Simulation summary

compound	case	functional	remark	result
amorphous oxide of In and Zn in the atomic ratio 1:1	O atom (bonded to 2 In and 2 Zn; 3.96 Å from the defect) at interstitial H (charge +1; as a hydroxyl; nearest metals Zn at 2.3 Å, Zn at 2.3 Å, Zn at 2.6 Å, Zn at 2.9 Å and In at 3.0 Å)	DFT-r2SCAN	such values missed their lab check; a learned potential made the glass	quadrupole coupling C_Q of ¹⁷O 2.58 MHz; field-gradient asymmetry η 0.78
hydrogenated a-SiC containing 42 atom % H (Si40C44H60 supercell)	reaction Si-H + HBr → Si-Br + H2 of one molecule with one Si-H bond, at one 1.48 Å bond picked as typical, with the attacked Si bonded to 1 H and 3 C, and the leaving H to 1 Si	r²SCAN+rVV10	this method missed its lab check on reaction energies; the glass is a bond-switching model	reaction energy (from the free gas and the empty glass, with the by-product removed to the gas, negative if favourable) -0.37 eV